Computed values

1. (11-20)-oriented trigonal TlPtAsO6 surface [P312, #149], 7.6 Å film: PBEsol surface formation energy 1.4 J m⁻²
2. trigonal Co2AlSi2 [P-3m1, #164], In replacing Al, 1 in 9: r2SCAN mean density of states in a window of roughly ±0.4 eV centred on E_F 0.327 states/eV per atom
3. (110)-oriented monoclinic Sc4Te4Se surface [C2/m, #12], 15.1 Å film: LDA (remark: doubtful: it includes the strain energy of another functional's geometry) surface formation energy 1.1 J m⁻²
4. (10-10)-oriented trigonal Cs2SrMnBr6 surface [P-3m1, #164], 13.3 Å film: r2SCAN surface formation energy 0.1 J m⁻²
5. orthorhombic Sc5Co2Ag [Fmmm, #69], neutral Ag on the Co site, 32-atom cell: HSE06 mean density of states in a window of roughly ±0.4 eV centred on E_F 0.737 states/eV per atom
6. (100)-oriented tetragonal Sc4AsSe3 surface [I4/mmm, #139], 5.4 Å film: r2SCAN work function φ 3.3 eV
7. rhombohedral CdGeO3 [R-3c, #167]: PBEsol conduction-band effective mass 0.18 mₑ
8. orthorhombic CaFeO3: PBEsol+DMFT largest persistent d-electron local moment in the paramagnet 3.686 μ_B, instantaneous d-shell moment (maximum over sites) 3.858 μ_B
9. orthorhombic La4SbN2 [Cmcm, #63]: PBEsol mean density of states in a window of roughly ±0.4 eV centred on E_F 0.607 states/eV per atom
10. cubic Ba3Pt4Sn4 [I-43m, #217]: PET-OMAD-S (machine-learned potential) isotropic shear modulus μ (Hill approximation) 21.88 GPa, Young's modulus (Voigt–Reuss–Hill average) 59.38 GPa, second-order elastic constant C11 104.5 GPa, second-order elastic constant C12 51.67 GPa, second-order elastic constant C44 19.28 GPa, VRH Poisson's ratio 0.357
11. (110)-oriented tetragonal RhAg3Zn4 surface [P4/mmm, #123], 6.5 Å film: r2SCAN+D3(BJ)-ATM (remark: doubtful: it includes the strain energy of another functional's geometry) surface formation energy 1.4 J m⁻²
12. hexagonal Y3MnAlS7 [P6_3, #173], Bi replacing S (site 3 of 3), 1 in 14: PBEsol+DMFT (remark: not the ground state) largest persistent d-electron local moment in the paramagnet 4.559 μ_B, instantaneous d-shell moment (maximum over sites) 4.612 μ_B
13. tetragonal Rb2AsOF5 [I4mm, #107]: r2SCAN second-order elastic constant C44 9.05 GPa, VRH Poisson's ratio 0.323, longitudinal sound velocity v_l (polycrystalline) 2.929 km s⁻¹, aggregate shear-wave velocity V_S 1.497 km s⁻¹, θ_D from elastic constants 193.0 K
14. Bi2TeSeS [C2/m]: HSE06+D3 density 7.287 g/cm3, avg. NN distance r_NN 2.886 Å, unit-cell parameter a 20.19 Å, length of lattice vector b 4.162 Å, unit-cell parameter c 7.195 Å, conventional-cell β 98.15 deg
15. Ba2HgAsBi [Cmc21]: mTASK conduction-band effective mass 0.16 mₑ
16. (010)-oriented monoclinic Ga4NP2As surface [Cm, #8], 9.3 Å film: r2SCAN+D4 E_vac − E_CBM 4.2 eV
17. SnGe2Se2Te [Cmc21], (110) surface, 5.7 Å film: HSEsol IP 4.8 eV
18. tetragonal K4Li3AgSe4 [I-42m, #121]: PBEsol enthalpy of formation -1.1 eV/atom
19. tetragonal SrLa5In4 [P4/mmm, #123], Cd replacing In (site 2 of 2), 1 in 16: r2SCAN+rVV10 mean density of states in a window of roughly ±0.4 eV centred on E_F 0.955 states/eV per atom
20. monoclinic Y4CoPd [C2/c, #15]: mBEEF mean density of states in a window of roughly ±0.4 eV centred on E_F 1.072 states/eV per atom
21. monoclinic Au7Al5 [C2/m, #12], Tl replacing Al (12-fold site), 1 in 15: MS-B86bl (remark: doubtful: it includes the strain energy of another functional's geometry) ΔE_sub 1.9 eV
22. (100)-oriented tetragonal Y2Pt2Bi surface [P4/mbm, #127], 3.9 Å film: HSE06 (remark: doubtful: it includes the strain energy of another functional's geometry) surface formation energy 1.2 J m⁻²
23. monoclinic Hf4SSe6Te [Cm, #8], sheet, 1 layer: optB88-vdW (remark: doubtful: it includes the strain energy of another functional's geometry) enthalpy of formation -1.3 eV/atom
24. (001)-oriented monoclinic Ba2SnTe3 surface [C2/c, #15], 9.0 Å film: r2SCAN E_vac − E_CBM 2.0 eV